Calculations on the W-Nb-Mo compound WNbMo2 [C2/m, #12] with PET-OMat-S (machine-learned potential) yield a frequency of the lowest Γ-point optical mode (negative values denote imaginary frequencies) of 139.0 1/cm.